Simulation summary

Calculations on cubic perovskite strontium lithium hydride with DFT (r2SCAN) yield a total magnetic moment per atom of 0.00 μB/atom.
With r2SCAN+rVV10, we obtain for Bi2GeSe4 in R-3m, #166 a total magnetic moment per atom of 0.00 μB/atom.
With DFT (r2SCAN), we obtain for ordered CaAl2Te0.25Se3.75 in P2, #3 a total magnetic moment per atom of 0.00 μB/atom.
Calculations on Rb2Zn3SiP4 in C222 with r2SCAN+rVV10 yield a total magnetic moment per atom of 0.00 μB/atom.
Calculations on Sb8Te3 in R-3m, #166 with r2SCAN+rVV10 yield a total magnetic moment per atom of 0.00 μB/atom.
Calculations on SiH2I2 in Fmm2, #42 with r2SCAN+rVV10 yield a total magnetic moment per atom of 0.00 μB/atom.
Calculations on indium monotelluride in F-43m, #216 with r2SCAN+rVV10 yield a total magnetic moment per atom of 0.00 μB/atom.
With r2SCAN+rVV10, we obtain for WOSBr in C2 a total magnetic moment per atom of 0.00 μB/atom.
Calculations on RbAc2CuSeS3 in Cmcm with DFT (r2SCAN) yield a total magnetic moment per atom of 0.00 μB/atom.
With r2SCAN+rVV10, we obtain for AgTeSe in P-3m1 a total magnetic moment per atom of 0.00 μB/atom.
With DFT (r2SCAN), we obtain for Y3Th2Si3 in P63/mcm, #193 a total magnetic moment per atom of 0.00 μB/atom.
With DFT-LDA, we obtain for RbMoO3F in Cm a total magnetic moment per atom of 0.00 μB/atom.
With DFT (r2SCAN), we obtain for IrPd6Pt9P2 in C2/m, #12 a total magnetic moment per atom of 0.00 μB/atom.
With DFT (r2SCAN), we obtain for BaAl2S4 in Cccm a total magnetic moment per atom of 0.00 μB/atom.
With DFT (r2SCAN), we obtain for ZrVAs in I4/mmm, #139 a total magnetic moment per atom of 0.00 μB/atom.
Calculations on ordered Mg0.5Cd0.5SnP2 in Pc, #7 with DFT (r2SCAN) yield a total magnetic moment per atom of 0.00 μB/atom.